Task: estimate the r2SCAN result for the Mo1 Rh1 Ti3(001) surface in I4mm, #107.
Answer: surface energy 1.98 J/m²

Q: What does r2SCAN give for the Cd2 Mn1 Te3(110) surface in I-4m2, #119?
A: The surface energy is 0.36 J/m².

Task: estimate the r2SCAN result for a (101)-oriented surface of omeiite (OsAs2).
Answer: surface energy 1.50 J/m²

Task: estimate the r2SCAN result for the O4 Ru1 Zn1(110) surface in Cmmm, #65.
Answer: surface energy 0.96 J/m²

Q: What does r2SCAN give for the Co7 Hf2(012) surface in Fmmm, #69?
A: The surface energy is 2.56 J/m².

Q: What does r2SCAN give for the Ir1 Si1 Ti1(210) surface in Pnma, #62?
A: The surface energy is 2.23 J/m².

Task: estimate the r2SCAN result for the ε-Ag3Sn(100) surface in Pmmn, #59.
Answer: surface energy 0.71 J/m²

Q: What does r2SCAN give for the Rh1 Ti5(201) surface in Cmcm, #63?
A: The surface energy is 1.99 J/m².

Task: estimate the r2SCAN result for the (0001) surface of Y3Cu2Ga in P-3m1.
Answer: surface energy 1.18 J/m²

Q: What does r2SCAN give for the Cu9 La2 Mn3 Sb7(10-10) surface in P-6, #174?
A: The surface energy is 0.66 J/m².

Task: estimate the r2SCAN result for the Au3 Rh3 Sc2(013) surface in Pmmm, #47.
Answer: surface energy 1.87 J/m²

Q: What does r2SCAN give for the Bi1 Li3 O4(011) surface in P2/c, #13?
A: The surface energy is 0.85 J/m².